First-principles data

## Sn7Ir3O20 (space group Cmmm)
harmonic phonons (r2SCAN, with PBEsol+U's Born charges) results
lowest optical phonon at Γ (negative if imaginary) by r2SCAN: 63 cm⁻¹
highest phonon at Γ without the LO shift by r2SCAN: 768 cm⁻¹
lowest phonon among the waves that double the cell (negative if imaginary) by r2SCAN: 32 cm⁻¹
most imaginary phonon (negative, or 0 if there is none) by r2SCAN: 0 cm⁻¹
top of the phonon spectrum by r2SCAN: 770 cm⁻¹
mean phonon frequency by r2SCAN: 387 cm⁻¹

## CuMg2AlS4 (space group Pmn21)
r2SCAN results
net magnetic moment: 0.00 μB/atom

## Cs6Ba2Pd (space group P-3m1)
r2SCAN+rVV10 results
plasma frequency along a: 2.79 eV
plasma frequency along b: 2.79 eV
plasma frequency along c: 0.79 eV
highest plasma frequency of any direction: 2.79 eV

## FePt12O16 (space group Fm-3)
r2SCAN+U results
bulk modulus: 232 GPa